DFT results

1. Hg₂Se₃Te₂Zn₃ [R3m]: r²SCAN lattice parameter along the a axis 4.263 Å, cell length c 52.74 Å, theoretical density 6.540 g/cm3, mean nearest-neighbor separation 2.572 Å, minimum interatomic distance 2.446 Å
2. LaTiNbO6 [C2], F substituting for O (site 2 of 6), 1 in 24: HSE lattice parameter along the a axis 11.26 Å, length of lattice vector b 8.865 Å, cell length c 5.260 Å, average distance from the impurity site to the 2 nearest atoms 2.217 Å, volumetric strain based on volume per atom 0.984 %